| formula | case | theory | remark | isotropic ¹¹⁵In hyperfine coupling [MHz] | principal ¹¹⁵In hyperfine value (smallest in size) [MHz] | principal ¹¹⁵In hyperfine value (middle in size) [MHz] | principal ¹¹⁵In hyperfine value (largest in size) [MHz] |
|---|---|---|---|---|---|---|---|
| a-InGaZnO₄ (cooling rate 3 K/ps) | In atom (neighbours O at 2.06, 2.11, 2.21, 2.30, 2.33 and 2.34 Å; nearest metal Ga at 3.10 Å; 2.89 Å from the defect) at interstitial H (charge 0; as H on metal; nearest metals Zn at 1.7 Å, Ga at 2.1 Å, Ga at 2.6 Å, In at 2.9 Å and In at 3.3 Å) | LAK on r2SCAN geometries | a learned potential made the glass; the structure isn't a minimum in HSE06; the isotropic part lacks core polarization; this form is never the stable one in HSE06 | -58.0 | -56.9 | -57.7 | -59.3 |
| In-Ga-Zn oxide (amorphous, 3:1:1 metal atomic ratio) | In atom (neighbours O at 2.12, 2.18, 2.19, 2.23, 2.25 and 2.30 Å; nearest metal Zn at 3.10 Å; 4.81 Å from the defect) at an O vacancy (charge +1; the missing O was bonded to 1 In and 3 Zn; nearest metals In at 2.1 Å, Zn at 2.2 Å, Zn at 2.5 Å, Zn at 2.7 Å and Zn at 3.3 Å) | r²SCAN | not checked against measurements; a learned potential made the glass; it may ionize in a larger cell; this method's Ga and In couplings were 30 to 70% too small in two measured radicals; the isotropic part lacks core polarization; this form is never the stable one in HSE06 | 185 | 183 | 183 | 188 |
| In-Ga-Zn oxide (amorphous, 1:1:2 metal atomic ratio) | In atom (neighbours O at 2.09, 2.11, 2.17, 2.20 and 2.23 Å; nearest metal In at 3.06 Å; 4.45 Å from the defect) at an O vacancy (charge +1; the missing O was bonded to 2 In and 2 Zn; nearest metals Zn at 2.0 Å, In at 2.1 Å, In at 2.3 Å, Zn at 2.5 Å and In at 3.2 Å) | r²SCAN | not checked against measurements; a learned potential made the glass; this method's Ga and In couplings were 30 to 70% too small in two measured radicals; the isotropic part lacks core polarization; this form is never the stable one in HSE06 | 158 | 155 | 156 | 163 |
| amorphous In-Zn-O with In:Zn = 1:5 | In atom (neighbours O at 2.09, 2.13, 2.16, 2.18 and 2.21 Å; nearest metal Zn at 2.97 Å; 4.91 Å from the defect) at an O vacancy (charge +1; the missing O was bonded to 1 In and 4 Zn; nearest metals Zn at 2.0 Å, Zn at 2.0 Å, Zn at 2.0 Å, In at 2.5 Å and Zn at 2.7 Å) | LAK on r2SCAN geometries | not checked against measurements; a learned potential made the glass; it may ionize in a larger cell; the isotropic part lacks core polarization; this form is never the stable one in HSE06 | 44.0 | 43.2 | 43.5 | 45.4 |
| amorphous In-Ga oxide (In:Ga = 1:2) | In atom (neighbours O at 2.06, 2.11, 2.14, 2.16 and 2.22 Å; nearest metal In at 2.95 Å; 2.22 Å from the defect) at an O vacancy (charge +1; the missing O was bonded to 2 In and 2 Ga; nearest metals Ga at 1.8 Å, In at 2.1 Å, In at 2.2 Å, Ga at 2.5 Å and Ga at 3.8 Å) | HSE06 on r2SCAN geometries | not checked against measurements; a learned potential made the glass; this method's Ga and In couplings were 30 to 70% too small in two measured radicals; the isotropic part lacks core polarization; this form is never the stable one in HSE06 | 112 | 101 | 102 | 133 |
| amorphous In-Ga-Zn oxide (In:Ga:Zn = 2:1:2) | In atom (neighbours O at 2.05, 2.07, 2.16 and 2.23 Å; nearest metal Zn at 2.98 Å; 2.13 Å from the defect) with the most spin in its sphere at an O vacancy (charge +1; the missing O was bonded to 1 In, 1 Ga and 1 Zn; nearest metals In at 2.1 Å, Zn at 2.2 Å, Ga at 2.5 Å, Zn at 3.4 Å and Zn at 3.5 Å) | r²SCAN | not checked against measurements; a learned potential made the glass; it may ionize in a larger cell; this method's Ga and In couplings were 30 to 70% too small in two measured radicals; the isotropic part lacks core polarization; this form is never the stable one in HSE06 | 2908 | 2829 | 2832 | 3063 |
| amorphous In-Ga-O with In:Ga = 1:1 | In atom (neighbours O at 2.13, 2.19, 2.20 and 2.37 Å; nearest metal Ga at 3.13 Å; 2.01 Å from the defect) with the most spin in its sphere at an O vacancy (charge +1; the missing O was bonded to 2 In and 1 Ga; nearest metals In at 2.0 Å, Ga at 3.1 Å, In at 3.1 Å, Ga at 3.2 Å and Ga at 3.2 Å) | r²SCAN | not checked against measurements; a learned potential made the glass; this method's Ga and In couplings were 30 to 70% too small in two measured radicals; the isotropic part lacks core polarization; this form is never the stable one in HSE06 | 7640 | 7544 | 7551 | 7826 |
| amorphous In-Zn-O with In:Zn = 1:2 | In atom (neighbours O at 2.10, 2.17, 2.21, 2.23, 2.28 and 2.31 Å; H at 2.30 Å; nearest metal Zn at 3.03 Å; 2.3 Å from the defect) at interstitial H (charge 0; as H on metal; nearest metals Zn at 1.7 Å, Zn at 1.8 Å, In at 2.3 Å, In at 2.7 Å and Zn at 3.5 Å) | LAK on r2SCAN geometries | a learned potential made the glass; the isotropic part lacks core polarization; this form is never the stable one in HSE06 | -79.0 | -75.0 | -81.0 | -83.0 |
| In-Ga-Zn oxide (amorphous, 4:2:3 metal atomic ratio) | In atom (neighbours O at 2.09, 2.11, 2.15, 2.17 and 2.23 Å; nearest metal Ga at 3.09 Å; 3.63 Å from the defect) at interstitial H (charge 0; as H on metal; nearest metals Zn at 1.7 Å, In at 2.4 Å, Zn at 3.0 Å, In at 3.2 Å and Zn at 3.2 Å) | HSE06 on r2SCAN geometries | a learned potential made the glass; the structure isn't a minimum in HSE06; this method's Ga and In couplings were 30 to 70% too small in two measured radicals; the isotropic part lacks core polarization; this form is never the stable one in HSE06 | -39.6 | -37.2 | -40.5 | -41.3 |
| amorphous In-Ga-Zn oxide (In:Ga:Zn = 2:1:3) | In atom (neighbours O at 2.06, 2.06, 2.12, 2.19 and 2.34 Å; nearest metal Ga at 2.93 Å; 2.27 Å from the defect) at an O vacancy (charge +1; the missing O was bonded to 2 In, 1 Ga and 1 Zn; nearest metals Ga at 1.8 Å, In at 2.3 Å, In at 2.4 Å, Zn at 2.5 Å and Ga at 3.2 Å) | r²SCAN | not checked against measurements; a learned potential made the glass; it may ionize in a larger cell; this method's Ga and In couplings were 30 to 70% too small in two measured radicals; the isotropic part lacks core polarization; this form is never the stable one in HSE06 | 358 | 345 | 346 | 383 |
| amorphous In-Ga-O with In:Ga = 3:1 | In atom (neighbours O at 2.11, 2.12, 2.14, 2.19 and 2.20 Å; nearest metal Ga at 2.91 Å; 2.12 Å from the defect) at an O vacancy (charge +1; the missing O was bonded to 1 In and 2 Ga; nearest metals Ga at 1.7 Å, In at 2.1 Å, Ga at 2.1 Å, Ga at 3.2 Å and In at 3.2 Å) | r²SCAN | not checked against measurements; a learned potential made the glass; this method's Ga and In couplings were 30 to 70% too small in two measured radicals; the isotropic part lacks core polarization; this form is never the stable one in HSE06 | 450 | 406 | 410 | 533 |
| amorphous In-Ga-Zn oxide (In:Ga:Zn = 2:1:1) | In atom (neighbours O at 2.16, 2.17, 2.20, 2.21, 2.28 and 2.29 Å; nearest metal Zn at 3.09 Å; 4.8 Å from the defect) at an O vacancy (charge +1; the missing O was bonded to 1 Ga and 2 Zn; nearest metals Ga at 1.8 Å, Zn at 2.0 Å, Zn at 2.8 Å, Zn at 3.0 Å and Zn at 3.3 Å) | r²SCAN | not checked against measurements; a learned potential made the glass; this method's Ga and In couplings were 30 to 70% too small in two measured radicals; the isotropic part lacks core polarization; this form is never the stable one in HSE06 | 31.8 | 30.1 | 30.5 | 34.8 |
| In-Ga-Zn oxide (amorphous, 1:2:1 metal atomic ratio) | In atom (neighbours O at 2.10, 2.10, 2.11, 2.13 and 2.20 Å; nearest metal Ga at 2.98 Å; 5.59 Å from the defect) at an O vacancy holding one H (charge 0; as H on metal; the missing O was bonded to 1 In, 1 Ga and 1 Zn; nearest metals Ga at 1.8 Å, In at 2.1 Å, Zn at 2.5 Å, Ga at 2.9 Å and Zn at 3.1 Å) | LAK on r2SCAN geometries | not checked against measurements; a learned potential made the glass; it may ionize in a larger cell; the isotropic part lacks core polarization; this form is never the stable one in HSE06 | 176 | 171 | 171 | 187 |
| In-Ga-Zn oxide (amorphous, 1:3:2 metal atomic ratio) | In atom (neighbours O at 2.06, 2.09, 2.22, 2.36 and 2.42 Å; nearest metal Zn at 2.93 Å; 2.07 Å from the defect) with the most spin in its sphere at an O vacancy (charge +1; the missing O was bonded to 2 In, 1 Ga and 1 Zn; nearest metals In at 2.1 Å, Zn at 2.2 Å, In at 2.4 Å, Ga at 3.0 Å and Zn at 3.1 Å) | r²SCAN | not checked against measurements; a learned potential made the glass; this method's Ga and In couplings were 30 to 70% too small in two measured radicals; the isotropic part lacks core polarization; this form is never the stable one in HSE06 | 2425 | 2370 | 2375 | 2530 |
| amorphous In-Zn-O with In:Zn = 5:1 | In atom (neighbours O at 2.15, 2.16, 2.17 and 2.23 Å; nearest metal Zn at 2.95 Å; 1.94 Å from the defect) with the most spin in its sphere at an O vacancy (charge +1; the missing O was bonded to 4 In; nearest metals In at 1.9 Å, In at 2.1 Å, In at 2.4 Å, In at 2.9 Å and In at 3.7 Å) | LAK on r2SCAN geometries | not checked against measurements; a learned potential made the glass; it may ionize in a larger cell; the isotropic part lacks core polarization; this form is never the stable one in HSE06 | 3120 | 3045 | 3053 | 3262 |
| In-Ga-Zn oxide (amorphous, 4:1:1 metal atomic ratio) | In atom (neighbours O at 2.04, 2.06, 2.20, 2.25, 2.43 and 2.45 Å; nearest metal Zn at 2.94 Å; 5.48 Å from the defect) at an O vacancy holding one H (charge 0; as H on metal; the missing O was bonded to 3 In and 1 Ga; nearest metals In at 1.8 Å, In at 1.9 Å, In at 2.5 Å, In at 3.3 Å and In at 3.4 Å) | LAK on r2SCAN geometries | not checked against measurements; a learned potential made the glass; it may ionize in a larger cell; the isotropic part lacks core polarization; this form is never the stable one in HSE06 | 44.4 | 42.6 | 42.9 | 47.8 |